Computed values

1. substrate-free HfO2 film 6 cation layers thick, cut parallel to the (001) plane of the monoclinic P21/c crystal, 1×2 lateral cell, bare surfaces: r2SCAN+rVV10 (remark: not checked against measurements) CN_eff (cation layer 1 from the surface, two-face average) 4.9, CN_eff (cation layer 2 from the surface, two-face average) 6.5, CN_eff (cation layer 3 from the surface, two-face average) 6.7
2. substrate-free Hf0.5Zr0.5O2 film 5 cation layers thick, cut parallel to the (110) plane of the monoclinic P21/c crystal, Hf and Zr ordered on alternating planes, unpassivated: r2SCAN+rVV10 (remark: not checked against measurements) effective CN in cation plane 1, counted from the surface of higher vacuum energy 4.4, effective CN in cation plane 2, counted from the surface of higher vacuum energy 6.7, effective CN in cation plane 3, counted from the surface of higher vacuum energy 6.7, effective CN in cation plane 4, counted from the surface of higher vacuum energy 6.5, effective CN in cation plane 5, counted from the surface of higher vacuum energy 5.3
3. a free-standing (001) film of 6 cation layers cut from polar orthorhombic (Pca21) ZrO2, polar axis c, with 1 × (O added as a peroxide) on each face per 27 Å² cell, faces named by its polarization as cut: r2SCAN+rVV10 (remark: not checked against measurements; the film left that phase as it relaxed, and what it became depends on the search) ECN of cation layer 1 from the P+ surface 5.9, ECN of cation layer 2 from the P+ surface 6.4, ECN of cation layer 3 from the P+ surface 6.5, ECN of cation layer 4 from the P+ surface 6.5, ECN of cation layer 5 from the P+ surface 6.4, ECN of cation layer 6 from the P+ surface 5.7
4. free-standing (110) film of 3 cation layers cut from zinc blende (F-43m) ZnO, Miller indices referred to a 4.5 × 4.5 × 4.5 Å cell, clean surface: r2SCAN+rVV10 (remark: not checked against measurements) CN_eff (cation layer 1 from the surface, two-face average) 2.9, CN_eff (cation layer 2 from the surface, two-face average) 4.0